1. Al5PAsSb3 in R3m, Si substituting for Al (next to 3 P and 1 Sb), 1 in 20: GGA-PBEsol ΔE_sub 1.58 eV
2. YLa3Ba4Te8 in #166, Sr(Ba) center (site 1 of 2), 1 in every 8 substituted: PET-OMat-S (machine-learned potential) ΔE_sub 0.30 eV
3. MoBi2O6 in #136, vanadium replacing Mo, 1 in every 4 substituted: HSE (remark: doubtful: it includes the strain energy of another functional's geometry) ΔE_sub 0.70 eV
4. AgPt9V2 in #123, Au(Pt) center (site 1 of 4), 1 in every 18 substituted: r²SCAN ΔE_sub 0.03 eV
5. Al3In2PAs4 in #160, Mg(In) center (site 2 of 2), 1 in every 8 substituted: r²SCAN ΔE_sub -0.08 eV
6. Al2Cu2AgPt3 in #47, Pd(Cu) center, 1 in every 8 substituted: r2SCAN+SOC (remark: doubtful: it includes the strain energy of another functional's geometry) ΔE_sub -0.32 eV
7. hexagonal YGaO3 in P63cm, Hf substituting for Y (site 1 of 2), 1 in 6: HSE ΔE_sub 1.64 eV
8. β-Y2Si2O7 in C2/m, Nb substituting for Si, 1 in 6: r²SCAN ΔE_sub 2.59 eV
9. L12 PtNi3 in Pm-3m, Mg substituting for Pt, 1 in 8: GGA-PBEsol ΔE_sub 0.04 eV
10. cotunnite-type CaF2, Ti(Ca) center, 1 in every 8 substituted: HSE (remark: doubtful: it includes the strain energy of another functional's geometry) ΔE_sub 2.80 eV
11. NiRuCa2Ge2 in #115, Co(Ru) center, 1 in every 4 substituted: GGA-PBEsol ΔE_sub 0.16 eV
12. CoMn2Cr in #225, Zn(Co) center, 1 in every 8 substituted: BEEF-vdW (remark: doubtful: it includes the strain energy of another functional's geometry) ΔE_sub 0.77 eV